CdI2-type SiS$_2$, uniaxial strain ∥ [11$\bar{2}$0]: +0.5% by optB88-vdW → E(ε) − E(0) 0.235 meV atom⁻¹, uniaxial tensile stress (negative in compression) 0.891 GPa
Ti2ZnN [P63/mmc], -2.4% uniaxial strain along [1-100] by MACE-MPA-0 (machine-learned potential) → E(ε) − E(0) 5.042 meV atom⁻¹, uniaxial tensile stress (negative in compression) -4.943 GPa
Pb3CdS2Se2 [R3m], +2.4% shear strain between [11-20] and [1-100] by r2SCAN meta-GGA → E(ε) − E(0) 0.912 meV atom⁻¹, shear stress component 0.463 GPa
orthorhombic tridymite (SiO2) [C2221], -3% uniaxial strain along [001], other dimensions held by non-SCC DFTB (tight binding) → E(ε) − E(0) 2.412 meV atom⁻¹, uniaxial tensile stress (negative in compression) -1.949 GPa
Cd$_3$SnSe$_4$ (cadmium tin selenide) [I$\bar{4}$2m], uniaxial strain ∥ [100]: -1% by r2SCAN meta-GGA → E(ε) − E(0) 0.151 meV atom⁻¹, uniaxial tensile stress (negative in compression) -0.153 GPa
GdCuO$_2$ (gadolinium copper oxide) [P6$_3$/mmc], -1% (0001) biaxial strain by rigid-ion Morse (force field) (remark: doubtful: it relaxed to a cell whose proportions differ from the given one's by over 8%) → E(ε) − E(0) 1.520 meV atom⁻¹, mean biaxial stress (tension positive) -1.562 GPa
YAlF$_6$ (yttrium aluminum fluoride) [Fm$\bar{3}$m], -1.5% (001) biaxial strain by r2SCAN meta-GGA → E(ε) − E(0) 6.320 meV atom⁻¹, mean biaxial stress (tension positive) -4.465 GPa
Pb4CdSTe4 [R3m], +1.2% shear strain between [11-20] and [1-100] by PET-OMat-S (machine-learned potential) → E(ε) − E(0) 0.109 meV atom⁻¹, shear stress component 0.078 GPa
ZrTi$_3$Si$_4$ (zirconium titanium silicide) [Cm], +2% axial strain along [100] at fixed cross-section by MACE-MPA-0 (machine-learned potential) → E(ε) − E(0) 4.153 meV atom⁻¹, uniaxial tensile stress (negative in compression) 4.184 GPa
HfSiO4 [I41/amd], -3% uniaxial strain along [110], other dimensions held by PET-MAD-S 1.6 (machine-learned potential) → E(ε) − E(0) 9.740 meV atom⁻¹, uniaxial tensile stress (negative in compression) -9.879 GPa
Zn$_3$Ga$_2$Se$_6$ (zinc gallium selenide) [R3], uniaxial strain ∥ [0001]: +2% by r2SCAN meta-GGA → E(ε) − E(0) 2.877 meV atom⁻¹, uniaxial tensile stress (negative in compression) 1.915 GPa
3C-SiC, +1.5% (111) biaxial strain by GFN1-xTB (tight binding) → E(ε) − E(0) 7.590 meV atom⁻¹, mean biaxial stress (tension positive) 7.018 GPa